First-principles data

α-cristobalite SiO2(101) with 4.9 single silanols per nm², gain peak (mostly the C-C stretch of CH3 bonded to C) in the infrared difference spectrum (after less before, reacting groups only, field normal to the surface, 20 cm-1 line width) of the step O-H* + Mo(NtBu)2(NMe2)2 → O-Mo(NtBu)2(NMe2)* + HNMe2, 1.6 nm² cell / r2SCAN+rVV10 (remark: not checked against measurements; the product may have lower forms) / increase in I_IR per cell, reported as one line of the same peak amplitude 16 km/mol